Computed values

formula, space group, case, theory, remark, power conversion efficiency under 405 nm laser illumination [%], PV cell open circuit voltage under laser light (λ = 405 nm) [V], zero-bias spectral responsivity (SR) at a laser wavelength of 405 nm [mA/W], fill factor (FF) under a 405 nm laser [%]
monoclinic TlPbOI, "C2/m, #12", "light: 405, lifetime: 1, gap: HSE06, bands: semilocal", "a photovoltaic cell's simulation (drift-diffusion, with HSE06's gap and AMSET on r²SCAN's bands)", -, 48.7, 2.00, 293, 83
triclinic SbI2Cl, "P-1, #2", "light: 405, lifetime: 1, gap: HSE06, bands: semilocal", "a photovoltaic cell's simulation (drift-diffusion, with HSE06's gap and AMSET on r²SCAN's bands)", -, 46.5, 2.43, 263, 73
monoclinic TlPb2O2I, "P21/m, #11", "light: 405, lifetime: 1, gap: HSE06, bands: semilocal", "a photovoltaic cell's simulation (drift-diffusion, with HSE06's gap and AMSET on r²SCAN's bands)", -, 43.3, 2.10, 263, 78
orthorhombic lead(II) oxide, -, "light: 405, lifetime: 1, gap: HSE06, bands: semilocal, shift: -0.25", "a photovoltaic cell's simulation (drift-diffusion from r²SCAN+rVV10 and HSE06, with an input set by hand)", with an input set by hand, 54.6, 2.04, 323, 83